DFT results

According to r2SCAN+rVV10, the etch step (*O)2(*S)SiF + HF(g) → (*O)2SiF2 + *SH (HF breaking the Si-S back bond; S in place of one of the site's O neighbours) on single-silanol-terminated (101) surface of α-cristobalite SiO2 with a hydroxyl density of 4.9 nm⁻² (1.63 nm² slab model) (remark: this method missed its lab check on barriers; a higher saddle may lie on the way) has an activation barrier (from the adsorbed state) of 1.61 eV, a transition-state energy (relative to the separated reactants) of 0.87 eV and a reverse barrier of 1.07 eV.
At the RPBE//r2SCAN+rVV10 level, the reaction SiH4(g) + Cl* → SiH3* + HCl(g) (exchange with a surface group; the two bonds swap partners) at a surface Si atom on (2×1) phase of Cl-covered Si(001) (lateral cell area of 2.36 nm²) (remark: not checked against measurements; other bonds change too) shows an activation barrier (from the adsorbed state) of 2.51 eV, a transition-state energy (relative to the separated reactants) of 2.63 eV and a reverse barrier (from the adsorbed products) of 1.06 eV.